(100)-oriented NaAg<sub>2</sub>AsO<sub>4</sub> surface (I-42m), 7.4 Å film
functional: DFT (PBEsol)
γ<sub>surf</sub>: 0.64 J m-2

(010)-oriented Ti<sub>3</sub>Mo<sub>2</sub>Pt surface (Cmmm), 13.2 Å film
functional: r²SCAN+SOC
remark: doubtful: it includes the strain energy of another functional's geometry
γ<sub>surf</sub>: 2.26 J m-2

Hf4Fe (I4/m), (100) surface, 7.7 Å film
functional: HSE06 hybrid DFT
remark: doubtful: it includes the strain energy of another functional's geometry
γ<sub>surf</sub>: 2.14 J m-2

RhAs<sub>2</sub> (rhodium diarsenide) (P2<sub>1</sub>/c), (001) face, 8.4 Å film
functional: vdW-DF-cx
remark: doubtful: it includes the strain energy of another functional's geometry
γ<sub>surf</sub>: 1.38 J m-2

(11-20)-oriented PdNi surface (P3m1), 5.3 Å film
functional: r2SCAN meta-GGA
γ<sub>surf</sub>: 1.85 J m-2

Li3CeBi2 (P-3m1), (10-10) surface, 12.1 Å film
functional: r2SCAN meta-GGA
γ<sub>surf</sub>: 0.87 J m-2

V2Pd3 (I4/mmm), (110) surface, 7.6 Å film
functional: MEAM (force field)
γ<sub>surf</sub>: 2.26 J m-2

Ta (Im-3m), (311) surface, 5.4 Å film
functional: PET-MAD-S 1.6 (machine-learned potential)
γ<sub>surf</sub>: 3.07 J m-2
measured: Ta (bcc, Im-3m): mean surface energy 2.8 J/m²

(001)-oriented Na<sub>2</sub>Cu<sub>2</sub>ZrS<sub>4</sub> surface (C2/m), 13.0 Å film
functional: mBEEF
remark: doubtful: it includes the strain energy of another functional's geometry
γ<sub>surf</sub>: 0.30 J m-2

(10-10)-oriented LuPtSn surface (P-62m), 12.8 Å film
functional: r2SCAN meta-GGA
γ<sub>surf</sub>: 1.43 J m-2

(100)-oriented MnFe<sub>2</sub>Ni surface (I4/mmm), 6.9 Å film
functional: HISS
remark: doubtful: it includes the strain energy of another functional's geometry
γ<sub>surf</sub>: 1.06 J m-2

(110)-oriented Co<sub>2</sub>AgAl<sub>3</sub> surface (P4/mmm), 6.0 Å film
functional: DFT-LDA
remark: doubtful: it includes the strain energy of another functional's geometry
γ<sub>surf</sub>: 2.05 J m-2